[DFT-r2SCAN] Zr₂NiGa₃ [Cm, monoclinic]: Ni-site Vzz = -1.83 ×10²¹ V/m², Ni quadrupolar asymmetry parameter ηQ = 0.38, absolute value of the nuclear quadrupole coupling constant of nickel = 7.15 MHz, highest Ni NQR frequency = 3.66 MHz
[r2SCAN+rVV10] C₈H₈BrNO₂ [P2₁, monoclinic]: energy above the convex hull = 258 meV atom⁻¹, energy of cohesion = 4.86 eV per atom, calculated density = 1.89 g/cm3
[DFT-r2SCAN] Y₃Pd₂Al₉ [Immm, orthorhombic]: C11 = 182 GPa, C12 = 74.1 GPa, C13 = 48.5 GPa, C22 = 117 GPa, C23 = 58.8 GPa, C33 = 187 GPa
[r2SCAN+rVV10] Cs₃FeS₃ [Cmce, orthorhombic]: E_f = -1.2 eV per atom
[r2SCAN+rVV10] C₁₇H₁₆Cl₂N₂ [P1̄, triclinic]: VB1–VB2 splitting = 0.18 eV
[r2SCAN+U shifted to the HSE06 gap] Cs₂KNiF₆ [I4/mmm, tetragonal]: refractive index extrapolated to infinite wavelength = 1.56, high-frequency relative permittivity = 2.43, n(589 nm) = 1.58, zero-frequency electronic birefringence Δn(0) = 0.037, birefringence (λ = 589 nm) = 0.038, Vd = 36
[r2SCAN+rVV10] Cs5AgAs2 [R-3m]: electron effective mass in the ab plane = 0.62 mₑ, electron mass parallel to the c-axis = 0.42 mₑ
[r2SCAN with spin–orbit coupling] KPbCrF₆ [P3̄1c, trigonal]: Cr orbital moment for magnetization along the c axis = -0.032 μ_B, Cr orbital moment for magnetization along [1 1̄ 0] = -0.031 μ_B
[DFT-HSE06] Na₃Ca₃OsO₈ [R3̄m, rhombohedral]: maximum absolute site-projected moment within Os spheres = 0.45 μ_B
[DFT-r2SCAN] Ca₂SnO₂S₂ [C2/m, monoclinic]: average QTAIM atomic volume of Ca = 13.1 Å³, average QTAIM atomic volume of Sn = 12.4 Å³, average QTAIM atomic volume of O = 14.3 Å³, average QTAIM atomic volume of S = 29.8 Å³
[DFT-r2SCAN] CuV₃O₈ [P1̄, triclinic]: electron effective mass m* along a direction tilted 24° from the reciprocal axis b* = 1.9 mₑ, electron effective mass at 31° from the c axis = 3.0 mₑ, effective mass mn* for electrons 38° away from the a axis = 7.7 mₑ
[DFT-r2SCAN] La₂Pt₃AuZn₄ [P4̄m2, tetragonal]: width of the energy range where the principal components of Re ε differ in sign = 0.00 eV, ⟨ε2^inter⟩ (800–2500 nm) = 39
[DFT-r2SCAN] TiPt₉In₂ [P4/mmm, tetragonal]: L* = 85, color coordinate a* = -4, CIELAB b* = 3, C* (CIELAB color) = 5
[DFT-HSE06] Cu2Fe3Sn(PO4)6 [P1]: calculated minimum direct band gap = 0.21 eV
[r2SCAN+rVV10] LiBaBiS3 [P21/m]: conduction-band effective mass = 0.44 mₑ
[r2SCAN+rVV10] HgGeSe [P21/m]: average QTAIM atomic volume of Hg = 26.4 Å³, average QTAIM atomic volume of Ge = 18.8 Å³, average QTAIM atomic volume of Se = 27.7 Å³